{"compound": "fcc Ir(111) / Ir2Si-terminated MnP-type IrSi(101) junction", "system": "stack given from the bottom up, 12/3 in-plane cell matching, maximum strain 1.8%, parallel close-packed rows", "method": "GGA-PBEsol", "remark": "the same calculation in r2SCAN missed its lab check; an idealized interface", "work of adhesion (between the lower Ir and the upper IrSi) [J/m²]": 4.03}
{"compound": "hcp Ru(0001) / AlNi-terminated Cmmm Ni5Al3(001) junction", "system": "stacking from bottom to top, 15:4 coincidence cell, strain ≤ 2.7%, close-packed rows rotated by 14° from one crystal to the next", "method": "RPBE", "remark": "the same calculation in r2SCAN missed its lab check; an idealized interface", "work of adhesion (between the lower Ru and the upper Ni5Al3) [J/m²]": 3.40}
{"compound": "Si-terminated fluorite CoSi2(111) / 3 atomic planes of Ta-terminated rock-salt TaN(111) / Si-terminated fluorite CoSi2(111) junction", "system": "bottom-to-top order, 9:13:9 commensurate interface supercell (surface cells per layer), max. strain 0.4%, layer-to-layer twist of close-packed rows 14°, then 14°, top and bottom electrodes aligned", "method": "RPBE", "remark": "the same calculation in r2SCAN missed its lab check; an idealized interface", "work of adhesion (between the lower CoSi2 and the TaN) [J/m²]": 3.35}